TiRu4Ga3 (space group I4/mmm, no. 139) by r2SCAN → formation energy -0.54 eV per atom
TaFeP (space group Pnma, no. 62) by r2SCAN → states at the Fermi level 0.23 per eV per atom
Ta3S2 (space group I4/mmm) by r2SCAN+rVV10 → states at Fermi level with spin-orbit coupling 0.43 per eV per atom, cohesive energy with spin-orbit coupling 6.71 eV/atom
LiPuN2 (space group I4_1/amd, no. 141) by r2SCAN → electrons per atom (filled shells, Pu 6d) 1.9, band centre from the Fermi level (filled shells, Pu 6d) -3.54 eV, electrons per atom (filled shells, Pu 5f) 4.9, band centre from the Fermi level (filled shells, Pu 5f) -1.76 eV, electrons per atom (filled shells, N 2p) 3.8, band centre from the Fermi level (filled shells, N 2p) -2.88 eV
LiCr3Cl8 (space group R-3m, no. 166) by r2SCAN+U+rVV10 → mean Bader charge (Li) 0.91 e, mean Bader charge (Cr) 1.49 e, mean Bader charge (Cl) -0.67 e
PbAl12O19 (space group P63/mmc) by r2SCAN shifted to the HSE06 gap with spin–orbit coupling → onset of direct absorption at 1 per μm 5.25 eV, calculated onset above band gap 0.11 eV, onset of direct absorption at 10 per μm 5.25 eV, direct absorption at 589 nm 0.00 per μm, efficiency of an ideal solar cell 0.5 μm thick by direct absorption 0.0 %
La2TiRh4Si3 (space group P-4m2, no. 115) by r2SCAN → resistivity times mean free path along worst axis 54.2 ×10⁻¹⁶ Ω m²
β-Mn-type Pd3Ag2S by r2SCAN → electrons per atom (filled shells, Pd 4d) 9.3, band centre from the Fermi level (filled shells, Pd 4d) -3.03 eV, electrons per atom (filled shells, Ag 4d) 9.9, band centre from the Fermi level (filled shells, Ag 4d) -4.45 eV, electrons per atom (filled shells, S 3p) 4.4, band centre from the Fermi level (filled shells, S 3p) -6.14 eV